First-principles data

r2SCAN with HSE06 band edges predicts that the yttrium self-interstitial in YB3O6 [Ibam] has an unpaired-spin count for q = +3 of 0.00, an unpaired-spin count for q = +1 of 0.00, an unpaired-spin count for q = 0 of 1, an unpaired-spin count for q = -1 of 0.00, an unpaired-spin count for q = -2 of 1 and an unpaired-spin count for q = -3 of 0.00.
DFT-r2SCAN predicts that Hf3TiO8 [P-1] has a dNN(Ti–O) of 1.87 Å and a dNN(Hf–O) of 2.01 Å.
DFT-r2SCAN predicts that BaMgIn11(021) surface [C2/m] (outermost layer a half layer of In, subsurface In and MgIn3 and, on the other side, outermost layer a half layer of In, subsurface BaIn4) has a mean surface excess energy per unit area of 0.40 J m⁻² and a mean tensile surface stress averaged over in-plane directions of 0.9 N/m.
DFT-r2SCAN gives the (10-10) surface of PrAuSn [P63/mmc] (ending in half a plane of Pr over AuSn) a tensile surface stress τ averaged over in-plane directions of -0.3 N/m.
DFT-r2SCAN gives C54 TiSi2(010) surface (outermost layer Si, subsurface Ti) a work function of 4.67 eV. Experiment gives TiSi2 (Fddd) a work function of 3.95 eV.
r2SCAN with HSE06 band edges gives a vacancy on the scandium sublattice in YSc3O6 [P21/m] (on the 2e position, fractional coordinates 0.45, 0.25, 0.33) (remark: further charges may be stable) an ε(+1/-1) − Ev of 0.77 eV, an Ec − ε(+1/-1) of 3.50 eV, an ε(-2/-3) − Ev of 1.34 eV and an Ec − ε(-2/-3) of 2.93 eV.
DFT-r2SCAN gives AgGaSeS(010) surface [Cc] (outermost layer AgSe, subsurface Ga, from the bulk band edges) an ionization energy of 5.80 eV.
r2SCAN with HSE06 band edges predicts that a vacancy on the aluminum sublattice in GaAl3As4 [P-43m] (remark: further charges may be stable) has a ZPL position for electron capture by a center of charge 0 of 1.28 eV, a reorganization energy for electron capture by the q = 0 defect of 0.18 eV, an average phonon energy ⟨ħω⟩ for electron trapping at a defect of charge 0 of 23 meV, a Huang–Rhys factor (lower bound) for electron capture in the 0 charge state of 8.0, a classical NMP barrier (e⁻ capture, initial charge state 0) of 1.66 eV and an emission peak energy for radiative electron capture in charge state 0 of 1.10 eV.
r2SCAN with HSE06 band edges gives a hydrogen interstitial defect in Li4UO5 [I4/m] (under the most favorable growth conditions for the defect) a ΔHf (EF = E_VBM + Eg/2) of 0.44 eV.
DFT-r2SCAN predicts that LuRu3O9(010) surface [P21/m] (outermost layer LuO2.5 (out of LuO3), subsurface 2 O, from the bulk band edges) has an EA of 4.75 eV.
DFT-r2SCAN gives Sc6GeTe3Se2(10-1) surface [C2/m] (outermost layer Sc, subsurface 2 Sc) a perpendicular relaxation of the outermost scandium atoms away from the slab's central plane of -0.41 Å.
r2SCAN+U gives a neutral vacancy on the oxygen sublattice in double perovskite Ba2CoWO6 (O-rich) a ΔM_net of 0.0 μ_B.
DFT-r2SCAN gives VRhZn(101) surface [P4/nmm] (outermost layer VZn, subsurface 2 Rh) a perpendicular relaxation of the outermost vanadium atoms away from the slab's central plane of -0.20 Å and a perpendicular relaxation of the outermost zinc atoms away from the slab's central plane of 0.00 Å.
DFT-r2SCAN predicts that an arsenic-on-tellurium substitution complexed with a vacancy on the cadmium sublattice in CdTe (remark: the host may rearrange around As_Te–v_Cd(0); As_Te–v_Cd can rearrange into a lower defect) has a metastable ε(+1/0) − Ev of 0.35 eV.
DFT-r2SCAN predicts that Sr2RhRuO6(10-14) surface [R-3] (outermost layer a half layer of O, subsurface a half layer of O and Sr2RhRuO2) has a perpendicular relaxation of the outermost oxygen atoms away from the slab's central plane of -0.22 Å.
DFT-HSE06 predicts that Te vacancy in rhombohedral Bi2Te3 [R-3m] (site 6c at 0 0 0.21) (remark: further charges may be stable) has an ε(+2/0) − Ev of 0.61 eV and an Ec − ε(+2/0) of 0.26 eV.
r2SCAN+U gives the O–P exchange defect in (VO)2P2O7 [Pbcn] (charge: 0) (remark: ends as another defect, in which an exchanged atom lies far from the site that it was given) a close anti-site pair energy of 10.14 eV.
DFT-r2SCAN predicts that zircon-type GdVO4(110) surface (outermost layer 2 O, subsurface GdV) has a perpendicular relaxation of the outermost oxygen atoms away from the slab's central plane of 0.03 Å.
DFT-r2SCAN predicts that interstitial hydrogen (H(i)) diffusion in α-quartz GeO2 (q = +1) (remark: this method missed its lab check) has a three-dimensional diffusion barrier of 0.30 eV.
DFT-HSE06 predicts that a carbon-on-silicon substitution complexed with a hafnium-on-silicon substitution in α-quartz SiO2 (remark: C_Si–Hf_Si(-2) can rearrange into a lower defect; C_Si–Hf_Si(-2) has rearranged away from the named sites; the host may rearrange around C_Si–Hf_Si(-2); C_Si–Hf_Si can rearrange into a lower defect) has an ε(0/-2) − Ev of 6.77 eV and an Ec − ε(0/-2) of 1.01 eV.
r2SCAN+U gives Ca6Ni5O15(010) surface [P21] (outermost layer Ca, subsurface O, from the bulk band edges) an ionization energy of 4.37 eV.
r2SCAN with HSE06 band edges gives a vacancy on the oxygen sublattice in Cu2MgO4 [I41/a] (remark: further charges may be stable) an unpaired-spin count for q = +2 of 0.00, an unpaired-spin count for q = +1 of 1 and an unpaired-spin count for q = 0 of 0.00.
DFT-HSE06 gives Sr2ZnTeO6(001) surface [C2/m] (outermost layer a half layer of Zn, subsurface O, from the bulk band edges) an EA of 2.60 eV.
r2SCAN+rVV10 with HSE06 band edges predicts that a nickel-on-magnesium substitution in MgZnSe2 [I-42d] has an unpaired-spin count for q = +1 of 3, an unpaired-spin count for q = 0 of 2 and an unpaired-spin count for q = -1 of 1.
DFT-r2SCAN predicts that the (001) facet of Dy2O2(SO4) [C2/c] (outermost layer Dy, subsurface O, from the bulk band edges) (remark: 4f levels left out) has an EA of -0.28 eV.
DFT-r2SCAN predicts that MgPd5As(100) surface [P4/mmm] (outermost layer a half layer of MgPd2, subsurface Pd3As) has a perpendicular relaxation of the outermost magnesium atoms away from the slab's central plane of -0.23 Å and a perpendicular relaxation of the outermost palladium atoms away from the slab's central plane of -0.09 Å.
DFT-HSE06 gives InSb3S6(10-1) surface [P21/m] (outermost layer S, subsurface Sb (out of SbS) and S, from the bulk band edges) an EA of 4.16 eV.
DFT-HSE06 gives a hydrogen interstitial defect in BN [F-43m] an ε(+1/0) − Ev of 3.92 eV, a donor ionization energy (+1/0) of 1.87 eV, an acceptor ionization energy (0/-1) of 3.96 eV and an Ec − ε(0/-1) of 1.83 eV.
r2SCAN+rVV10 predicts that the (0001) surface of 1T-NbSe2 [P-3m1] (ending in Se over Nb) has an energy per unit area to cleave the crystal of 26.7 meV Å⁻² and a tensile surface stress τ averaged over in-plane directions of 0.0 N/m.
r2SCAN+rVV10 gives a neutral vacancy on the nickel sublattice in NbNiTe5 [Cmcm] (Ni-rich) a defect formation enthalpy ΔHf of 1.46 eV.
DFT-r2SCAN predicts that ScSnTaO6(100) surface [P42nm] (outermost layer 3 O, subsurface ScSnTa) has a perpendicular relaxation of the outermost oxygen atoms away from the slab's central plane of 0.07 Å.
DFT-r2SCAN predicts that Na4OI2(100) surface [I4/mmm] (outermost layer Na4OI2, subsurface Na4OI2) has a perpendicular relaxation of the outermost sodium atoms away from the slab's central plane of -0.07 Å, a perpendicular relaxation of the outermost oxygen atoms away from the slab's central plane of -0.12 Å and a perpendicular relaxation of the outermost iodine atoms away from the slab's central plane of 0.09 Å.